the reaction TaBr* → Ta* + Br* on Al-terminated Al3Ta(110) precovered with 2.9 I per nm², 1.4 nm² cell
functional: rev-vdW-DF2
Ta-Br distance in the transition state (breaking bond): 3.48 Å
magnitude of the transition state's imaginary frequency (rigid slab): 33 cm-1
net Bader charge on the adsorbate in the transition state: -0.38 e
zero-point correction to the forward barrier: -0.01 eV